Calculated properties

Formula; Space group; System; Functional; Remark; Result; measured
LaPdP; I41md, tetragonal; -; GGA-PBEsol; -; atomic volume 20.6 Å³ per atom; -
Hf2TaV3C4; C2, monoclinic; -; r²SCAN; -; "density of states N(E) averaged over approximately EF ± 0.4 eV 0.355 states/eV per atom; maximum zone-centre phonon frequency ω_max of the modelled cell 771.1 cm^-1; excess enthalpy over a mechanical mixture of Immm HfV2C2 and Immm HfTa2C2 20.52 meV/atom"; -
K2AlH5; P4/mmm, tetragonal; -; GW (G0W0 from r2SCAN); -; calculated minimum vertical band gap 5.223 eV; -
MgPt2Ga; I4/mmm; -; WC; -; "basal-plane resistivity scaling figure of merit (ρ0λ) 20.45 10⁻¹⁶ Ω m²; ρλ figure of merit for c-axis transport 6.850 10⁻¹⁶ Ω m²"; -
Cd4Zn3S5Te2; R3m; +1% biaxial strain in the (0001) plane, other dimensions held; HSE; -; "calculated minimum vertical band gap 0.513 eV; strain energy 1.898 meV/atom; average of the two in-plane principal stresses (tension taken as positive) 1.159 GPa"; -
HfMoSi2C4; P3m1; +1% biaxial strain in the (0001) plane; r²SCAN; -; atomic volume 12.5 Å³ per atom; -
TiCu2Al; Fm-3m; -3% uniaxial strain along [110]; EAM (force field); -; lowest q = 0 optical phonon frequency ν_opt (minus sign if imaginary) 149.2 cm^-1; -
BaTaNbO6; Cm, monoclinic; +0.75% uniaxial strain along [001]; DFT-LDA; -; atomic volume 15.1 Å³ per atom; -
Ca2MgNP; P4/mmm, tetragonal; -; r²SCAN; without LO-TO splitting; highest phonon wavenumber at q = 0 (without LO–TO splitting) 590 cm^-1; -
Ni2In3; P-3m1, trigonal; -; r²SCAN; -; "lattice parameter a 4.374 Å; lattice constant c 5.310 Å; density 8.718 g/cm3; average nearest-neighbor distance 2.628 Å; minimum distance from Ni to its nearest neighbors 2.626 Å; longest Ni–neighbour distance in the first coordination sphere 2.938 Å"; a = 4.387, c = 5.295 Å (δ', D5_13)
HfPtSSe3; P3m1, trigonal; -; optB88-vdW; -; atomic volume 23.6 Å³ per atom; -
LaAu2InO4; P-3m1, trigonal; -; rev-vdW-DF2; doubtful: the gap is so narrow that the bands may be inverted; hole conductivity effective mass (directional harmonic mean) 0.755 mₑ; -
MgGeN2; R-3m, rhombohedral; +1% uniaxial strain along [11-20]; PET-OMAD-S (machine-learned potential); -; "strain energy 1.158 meV/atom; axial stress under uniaxial loading (tensile positive) 3.829 GPa"; -
Ga5P3Sb2; R3m, rhombohedral; -; PET-MAD-S 1.6 (machine-learned potential); -; atomic volume 23.5 Å³ per atom; -
SrSnO3; Cmcm; +1.6% uniaxial strain along [100], other dimensions held; rigid-ion Morse (force field); -; "strain energy 3.091 meV/atom; axial stress under uniaxial loading (tensile positive) 4.570 GPa"; -
MgAl2Se4; P-42m; -; DFT-LDA; -; atomic volume 24.1 Å³ per atom; -